DFT results

Cu2ScN2I [I-4m2] was studied in PBE, where its density of electronic states g(E) within roughly 0.2 eV on either side of the Fermi level equals 0.323 states/eV per atom.
A (0001) slab of ordered Zr0.25Ti0.75 [P63/mmc, No. 194] (4.7 Å film) was studied in rev-vdW-DF2, where its density of electronic states g(E) within roughly 0.2 eV on either side of the Fermi level equals 1.594 states/eV per atom.
SbVO4 [I-4m2, No. 119] was studied in optB88-vdW (remark: not the ground state), where its density of electronic states g(E) within roughly 0.2 eV on either side of the Fermi level equals 0.339 states/eV per atom, its spin polarization P close to the Fermi level equals 68.26 % and its maximum site-projected spin moment equals 1.631 μB.
A (101) slab of CoNiSi4 [P4/mmm, No. 123] (12.4 Å film) was studied in PW91, where its density of electronic states g(E) within roughly 0.2 eV on either side of the Fermi level equals 0.274 states/eV per atom.